{"compound": "MgCp2 adsorbed on bare amorphous InGaZnO4", "system": "coverage 0.86 per nm², intact", "method": "RPBE-D3//r2SCAN+rVV10", "remark": "not checked against measurements; partly dissociated, with a bond stretched by over 18%; one small patch, and a learned potential made the glass; at best metastable, as a reacted form is lower in r2SCAN+rVV10", "adsorption energy (negative if bound) [eV]": -2.43}
{"compound": "product complex of the gas-phase protolysis Pt(MeCp)(CH3)3 + HI → Pt(CH3)3I + MeCpH", "system": "singlet; MeCpH: 1-methylcyclopentadiene", "method": "ωB97X-D3(BJ)", "entropy at 298 K and 1 bar relative to the separated reactants [J/(mol K)]": -154.4, "C-I distance (additional bond between the two reactants) [Å]": 4.69, "C-I Mayer bond order (additional bond between the two reactants)": 0.13, "total Hirshfeld charge on the first reactant's atoms [e]": 0.31}
{"compound": "low-cristobalite SiO2(101) with 4.9 single silanol groups per square nanometre", "system": "reaction O-SiH3* + N2H4 → O-SiH2(NHNH2)* + H2 (co-reactant's ligand exchange; following O-H* + SiH3(NiPr2) → O-SiH3* + HNiPr2; the grafted Si is bonded to one O of the surface), lateral cell area of 1.63 nm²", "method": "transition-state theory on RPBE//r2SCAN+rVV10", "remark": "r2SCAN+rVV10 missed its lab check on barriers; a higher saddle may lie on the way", "log10 of the rate constant of crossing the barrier in s⁻¹ (from the adsorbed state, 300 °C)": -0.8, "log10 of the rate constant of crossing the barrier in s⁻¹ (from the adsorbed state, 400 °C)": 1.1}
{"compound": "bare Mo(110)", "system": "reaction Ru(tmm)(CO)3 → C7H5O3Ru* + H* (by C-H scission; Ru(tmm)(CO)3 = tricarbonyl(trimethylenemethane)ruthenium) at a full inhibitor layer of bis(dimethylamino)dimethylsilane (bound by SiMe2(NMe2)2 → SiC6H17N2* + ½ H2; 2.0 per nm²), 1.54 nm² cell", "method": "r2SCAN+rVV10", "remark": "an unconfirmed saddle; the inhibitors move aside, over an unknown barrier", "Bader charge of the reacting C atom at the transition state [e]": -0.59, "Bader charge of the reacting H atom at the transition state [e]": -0.15}
{"compound": "2×1-reconstructed silicon (001) surface passivated with chlorine", "system": "reaction GeCl2(g) + Cl* → GeCl3* (insertion in a surface bond) at a surface Ge atom next to Si, lateral cell size 2.36 nm²", "method": "transition-state theory on HSE06-D3(BJ)//r2SCAN+rVV10 with a ωB97M-V cluster correction", "remark": "not checked against measurements", "log10 of the rate of crossing the barrier in s⁻¹ (from the gas at 1 Torr, per free site, 400 °C)": -2.9, "log10 of the rate of crossing the barrier in s⁻¹ (from the gas at 1 Torr, per free site, 600 °C)": -2.0, "log10 of the rate of crossing the barrier in s⁻¹ (from the gas at 1 Torr, per free site, 800 °C)": -1.3, "log10 of the rate of crossing the barrier in s⁻¹ (from the gas at 1 Torr, per free site, 1000 °C)": -0.8, "log10 of the rate constant of crossing the barrier in s⁻¹ (from the adsorbed state, 400 °C)": 5.2, "log10 of the rate constant of crossing the barrier in s⁻¹ (from the adsorbed state, 600 °C)": 6.7}
{"compound": "isolated system of two neutral thallium atoms", "system": "lowest-energy state found, zero impact parameter, as a function of c.m. collision energy", "method": "scalar-relativistic Hartree-Fock", "remark": "not checked against measurements; lacks spin-orbit coupling, which matters here", "distance of closest approach (at 1 eV) [Å]": 2.390, "distance of closest approach (at 3 eV) [Å]": 2.176, "distance of closest approach (at 10 eV) [Å]": 1.899, "distance of closest approach (at 30 eV) [Å]": 1.632, "distance of closest approach (at 100 eV) [Å]": 1.344}
{"compound": "gaseous ZrF4(C2H4)", "system": "name: (ethylene)tetrafluorozirconium", "method": "ωB97M-V without VV10//ωB97X-D3(BJ)", "remark": "not checked against measurements", "mean static electronic polarizability [Å³]": 9.09}
{"compound": "isolated neutral N–Mg atom pair", "system": "most stable electronic state found, E = 0 for the dissociated atoms", "method": "scalar-relativistic Hartree-Fock", "remark": "not checked against measurements", "interaction energy (0.7 Å apart) [eV]": 84.22, "interaction energy (0.8 Å apart) [eV]": 54.80, "interaction energy (0.9 Å apart) [eV]": 37.46, "interaction energy (1 Å apart) [eV]": 26.22, "interaction energy (1.1 Å apart) [eV]": 18.43, "interaction energy (1.2 Å apart) [eV]": 13.01}
{"compound": "AlBr/Al3Sc(111) with mixed Al/Sc termination", "method": "detailed balance with unit sticking on rev-vdW-DF2", "remark": "this method missed its lab check on binding energies", "log10 of the desorption rate constant in s⁻¹ (200 °C)": -5.0, "log10 of the desorption rate constant in s⁻¹ (300 °C)": -1.3, "log10 of the desorption rate constant in s⁻¹ (400 °C)": 1.2}
{"compound": "SiCl4 on an otherwise clean Cu(111) surface", "system": "adsorbed without dissociation, 1.14/nm²", "method": "r2SCAN+rVV10", "remark": "at best metastable, as a reacted form is lower in r2SCAN+rVV10", "deformation energy of the surface [eV]": 0.00, "deformation energy of the adsorbate [eV]": 0.00, "interaction energy of the deformed adsorbate and surface [eV]": -0.51, "nonlocal dispersion term of the adsorption energy [eV]": -0.39, "zero-point energy change on adsorption [eV]": 0.01, "highest harmonic wavenumber of the adsorbate [cm-1]": 616}
{"compound": "Ge(100)-(2×1), with one OH and one H on each dimer, and every OH on the same side of the row", "system": "band of the O-H stretch of OH bonded to Ge (3 modes per cell) at the reacting site before the step O-H* + Hf(NEtMe)4 → O-Hf(NEtMe)3* + HNEtMe, 1.3 nm² cell", "method": "rev-vdW-DF2", "harmonic wavenumber (intensity-weighted mean) [cm-1]": 3622}
{"compound": "gas-phase dissociation MeOCH2CH2OMe → CH2OMe + CH2OMe", "system": "parent molecule: 1,2-dimethoxyethane", "method": "PBE0-D3(BJ)//ωB97X-D3(BJ)", "remark": "not checked against measurements", "bond dissociation energy at 0 K [eV]": 3.33}
{"compound": "aqueous cleavage of the Si-O bond of Si(CH3)-O at a corner of the cage Si4O6, whose other corners bear H (a cluster model of a low-k organosilicate) by water (helped by H3PO4)", "system": "3 additional explicit water molecules, 1 M etchant, direct pathway without adduct formation", "method": "ωB97M-V/SMD//B3LYP-D4", "remark": "this method missed its lab check; the change with temperature is unreliable", "Gibbs energy barrier at 80 °C (largest rise from the reactants or any minimum reached first) [kJ/mol]": 87.9, "log10 of the Eyring rate per bond in s⁻¹ (80 °C, 1 mol/L of etchant)": -0.1, "Gibbs energy barrier at 160 °C (largest rise from the reactants or any minimum reached first) [kJ/mol]": 104.6, "log10 of the Eyring rate per bond in s⁻¹ (160 °C, 1 mol/L of etchant)": 0.3}
{"compound": "diamond cubic Si", "system": "C–Sn complex (C_i–Sn_Si), charge +1, spin 1/2, about Cs symmetry, nucleus: Si with 1 C at 1.78 Å and 3 Si at 2.31 to 2.65 Å, 1.78 Å from the atom with the most spin", "method": "PBEsol on HSE06 geometries", "remark": "sensitive to the k-mesh; rough, as it's sensitive to the k-mesh; the isotropic part lacks core polarization", "isotropic ²⁹Si hyperfine coupling a [MHz]": 7.77, "axial ²⁹Si hyperfine coupling b (A∥ = a + 2b) [MHz]": -0.18}
{"compound": "Σ3 (112)[1-10] symmetric tilt grain boundary in fluorite CoSi2", "method": "LAK + Landauer transport", "remark": "the same calculation in r2SCAN missed its lab check on pure metals' clean boundaries", "specific resistance [fΩ m²]": 1.83, "mean electron reflection probability [%]": 59.6, "Landauer conductance per area [×10¹⁵ S/m²]": 0.3259}
{"compound": "tetragonal BaTiO3", "space_group": "P4mm", "system": "interstitial Cr, with the pure elements as reservoirs", "method": "rev-vdW-DF2 with HSE06 band edges", "remark": "the perfect host is probably unstable at 0 K; a lower state may be missing; not checked against measurements", "formation energy with Fermi level in mid gap [eV]": 0.96, "most stable charge with Fermi level in mid gap [e]": 3}